DFT results

Q: What does PW91 give for BaSr2Zr2SnO9 (Cmmm)?
A: The calculated bandgap energy is 3.80 eV.